ωB97M-V/C-PCM//B3LYP-D4 run on GeH(GeH3)(SiH3)-GeH3/H2O etch reaction (SiGe cluster model, Ge-Ge bond breaking, aqueous), adduct-free direct route in pure H₂O, 3 explicit waters in addition to the reactants (remark: this method missed its lab check; the change with temperature is unreliable; a lower path may exist; ωB97M-V's barriers for Ge and SiGe are far above those from measured etch rates) finished: common logarithm of the transition-state theory (TST) rate per bond per second in pure water at 80 °C = -17.1, common logarithm of the transition-state theory (TST) rate per bond per second in pure water at 160 °C = -12.7
LC-ωPBE-D3(BJ)/SMD//B3LYP-D4 run on aqueous cleavage of the Sn-O bond of Sn(OH)3-OZn(OH)(H2O)2 (a cluster model of an oxide of In, Ga, Zn or Sn, such as IGZO or ITO) by acid hydrolysis with H3O⁺, 3 additional explicit water molecules, 1 M etchant, hydrolysis (remark: this method missed its lab check; the change with temperature is unreliable; the metal has fewer neighbors than in many solids, so may react far more easily than its film; the metal may hold too few waters; ωB97M-V's barriers on metals are below measured ones; forms with a further bridge, which can be much lower, were left out) finished: common logarithm of the transition-state theory (TST) rate per bond per second in 1 molar etchant at 80 °C = 1.9, common logarithm of the transition-state theory (TST) rate per bond per second in 1 molar etchant at 160 °C = 3.9
PBE0-D3(BJ)/SMD//B3LYP-D4 run on Ga–N bond cleavage in Ga(OH)2(H2O)-NHGa(OH)2(H2O) (a cluster model of GaN) by OH⁻ in aqueous solution, 3 additional explicit water molecules, 1 M etchant, hydrolysis (remark: this method missed its lab check; the change with temperature is unreliable; the metal has fewer neighbors than in many solids, so may react far more easily than its film; the metal may hold too few waters; ωB97M-V's barriers on metals are below measured ones; forms with a further bridge, which can be much lower, were left out) finished: common logarithm of the transition-state theory (TST) rate per bond per second in 1 molar etchant at 80 °C = 3.2
LC-ωPBE-D3(BJ)/SMD//B3LYP-D4 run on Si-Si bond oxidation by Cl2 in water (silicon cluster model SiH(SiH3)2-SiH3), concerted oxidation with 3 additional explicit waters, etchant concentration 1 mol L⁻¹ (remark: this method missed its lab check; the change with temperature is unreliable) finished: common logarithm of the transition-state theory (TST) rate per bond per second in 1 molar etchant at 80 °C = -5.1